compound; functional; remark; ETS − EIS, with the reactants adsorbed separately as the initial state [eV]
CH3C(C)C(CH)CH2* + O* -> CH3C(C)C(C)CH2* + OH* on Ru (10-15); rev-vdW-DF2; this method missed its lab check; 1.40
MoO2(C2H5)Cl* + H* -> MoO2Cl* + C2H6* on Mo (110); RPBE//rev-vdW-DF2; further bonds break past the saddle; 0.78